Formula  Case  Theory  Remark  Result
amorphous In-Ga-Zn oxide (In:Ga:Zn = 5:1:3)  O atom (bonded to 2 In, 1 Ga and 1 Zn; 2.96 Å from the defect) at an O vacancy (charge 0; the missing O was bonded to 1 Ga and 2 Zn; nearest metals Ga at 1.6 Å, Zn at 1.7 Å, Zn at 1.7 Å, Zn at 3.0 Å and Zn at 3.2 Å)  HSE06 on r2SCAN geometries  such values missed their lab check; a learned potential made the glass  quadrupole coupling C_Q of ¹⁷O 1.91 MHz
reaction cyclo[C(CCH2)CCHCHCH]* → cyclo[C(C)CCHCHCH]* + CH2* on Ni/Si-terminated NiSi(111)  -  RPBE//rev-vdW-DF2  the barrier may be too low, as DFT didn't follow the whole path  activation barrier from the adsorbed reactant 1.25 eV
gaseous ZrMeCl⁻  doublet, anion of: chloro(methyl)zirconium  ωB97X-D3(BJ)  -  zero-point energy 0.896 eV; lowest harmonic wavenumber 68 cm-1; highest harmonic wavenumber 3126 cm-1
amorphous multicomponent oxide with In, Ga and Zn cations in a mole ratio of 5:1:6  Zn atom (neighbours O at 1.97, 1.98 and 2.00 Å; H at 1.66 Å; nearest metal Zn at 2.99 Å; 1.66 Å from the defect) at interstitial H (charge -1; as H on metal; nearest metals Zn at 1.7 Å, Zn at 1.7 Å, Ga at 2.8 Å, Zn at 3.0 Å and In at 3.1 Å)  HSE06 ΔSCF on r2SCAN geometries  not checked against measurements; a learned potential made the glass; usually not the lowest form at this charge; without the cell's charged background, about 0.2 eV higher per unit of positive charge  core-level Zn 2p binding-energy shift (relative to its element's mean in the defect-free film) 0.13 eV
aqueous-phase oxidation of GeH2(SiH3)-SiH3 (a cluster representing SiGe) at the Ge-Si bond by the HO2⁻ ion  1 M etchant, +2 explicit H2O, multi-step oxidation  B3LYP-D4/C-PCM  this method missed its lab check; ωB97M-V's barriers for Ge and SiGe are far above those from measured etch rates  Gibbs energy rise at 25 °C (between the two points that set ωB97M-V's barrier) 56.7 kJ/mol
germanium-I  substitutional beryllium, charge state -2, free-carrier scattering neglected, defect concentration 1 × 10²⁰ cm⁻³  r2SCAN + T-matrix and Boltzmann transport  this method missed its lab check on dopants that give free carriers  lattice thermal conductivity at 200 K 68.7 W/(m K); lattice thermal conductivity at 400 K 36.0 W/(m K); lattice thermal conductivity at 600 K 24.3 W/(m K)
(11-23) twinning boundary in the WC-type phase of MoP  -  r2SCAN  -  shortest Mo-Mo distance 2.86 Å; shortest Mo-P distance 2.34 Å; shortest P-P distance 2.45 Å
zinc cluster (n = 4) on a bare alpha-phase Al2O3(0001) substrate  no chemical reaction with the support  rev-vdW-DF2  the same calculation in r2SCAN+rVV10 missed its lab check; the flat form isn't level  energy of the heaped or upright form less the flat-lying form -0.23 eV